| crystal | symmetry | case | functional | result |
|---|---|---|---|---|
| Rh$_3$Fe$_2$CuS$_8$ | R3m, No. 160 | temp. 300 K | DFT (r2SCAN) | cubic-to-harmonic force ratio in percent at classical thermal displacements 17; 4ph percentage of the scattering rate of heat-carrying modes 5; coherences' conductivity κ$_C$ as a percentage of total lattice thermal conductivity 1 |
| Bi$_2$Ca$_3$Te$_6$ | R$\bar{3}$m, No. 166 | - | r2SCAN+rVV10 | closest Bi–Te contact distance 3.06 Å; closest Ca–Te contact distance 3.16 Å |